formula & symmetry & theory & lowest photon energy with direct absorption coefficient α_dir ≥ 1 μm⁻¹ [eV] & computed E_onset − E_g [eV] & lowest photon energy with direct absorption coefficient α_dir ≥ 10 μm⁻¹ [eV] & coefficient of direct absorption for 589 nm light [per μm] & ideal solar conversion efficiency of a 0.5 micron thick PV cell without phonon-assisted absorption [%] \\
\hline
tetragonal MnF4 & P42/mnm & r2SCAN+U+rVV10 shifted to the HSE06 gap & 3.88 & 0.07 & 5.30 & 0.00 & 0.1 \\
Rb3NiO3 & C2/m & r2SCAN+U shifted to the HSE06 gap & 3.15 & 0.32 & 3.47 & 0.00 & 3.5 \\
HgZn2NpO6 & P-1 & r2SCAN shifted to the HSE06 gap & 4.22 & 0.60 & 4.46 & 0.00 & 0.1 \\
Sr5Ga2F16 & Ccce & r2SCAN shifted to the HSE06 gap & 8.82 & 0.11 & 9.66 & 0.00 & 0.0 \\
monoclinic Sr2GeF8 & C2/m & r2SCAN shifted to the HSE06 gap & 7.99 & 0.28 & 9.75 & 0.00 & 0.0 \\
monoclinic PbGaBrCl4 & C2/m & r2SCAN shifted to the HSE06 gap+SOC & 4.03 & 0.04 & 4.23 & 0.00 & 0.0 \\
orthorhombic Rb2NaLiS2 & Ibam & r2SCAN+rVV10 shifted to the HSE06 gap & 3.79 & 0.11 & 4.50 & 0.00 & 0.3 \\
monoclinic NaHfO(AsO4) & C2/c & r2SCAN shifted to the HSE06 gap & 5.36 & 0.35 & 6.54 & 0.00 & 0.0 \\
tetragonal Mg6NiCoO8 & P4/mmm & r2SCAN+U shifted to the HSE06 gap & 4.68 & 0.23 & 5.60 & 0.00 & 0.0 \\
SrV(PO4)2 & P-1 & r2SCAN+U shifted to the HSE06 gap & 3.28 & 0.05 & 4.20 & 0.00 & 1.7 \\
triclinic Nb2O5 & P1 & r2SCAN shifted to the HSE06 gap & 4.21 & 1.16 & 4.70 & 0.00 & 0.1 \\
trigonal La2H2ICl3 & P3m1 & r2SCAN+rVV10 shifted to the HSE06 gap & 4.53 & 0.01 & 4.85 & 0.00 & 0.0 \\
Sr2B2O5 & P21/c & r2SCAN shifted to the HSE06 gap & 6.80 & 0.71 & 7.76 & 0.00 & 0.0 \\
monoclinic C16H14Br2N2O2 & P21/c & r2SCAN+rVV10 shifted to the HSE06 gap & 4.54 & 0.07 & 4.68 & 0.00 & 0.0 \\
trigonal NaCuAlF6 & P-31c & r2SCAN shifted to the HSE06 gap & 4.47 & 0.05 & 7.29 & 0.00 & 0.0 \\
triclinic C24H30Cl2N2O6 & P-1 & r2SCAN+rVV10 shifted to the HSE06 gap & 4.75 & 0.04 & 4.77 & 0.00 & 0.0 \\